{"formula": "a free-standing (001) film of 6 cation layers cut from polar orthorhombic (Pca21) Hf0.5Zr0.5O2", "case": "polar axis c, Hf and Zr in alternate planes, with 1 × (O replaced by 2 Cl) on each face per 26 Å² cell, faces named by its polarization as cut", "xc": "r²SCAN+rVV10", "remark": "not checked against measurements; the film left that phase as it relaxed, and what it became depends on the search; rough", "triplet energy relative to the singlet [eV]": 3.9}
{"formula": "freestanding HfO2 membrane with (-111) faces and 5 cation layers, derived from the monoclinic P21/c polymorph", "case": "with 1 × (O added as a peroxide) on each face per 44 Å² cell", "xc": "r²SCAN+rVV10", "remark": "not checked against measurements; rough", "triplet energy relative to the singlet [eV]": 3.7}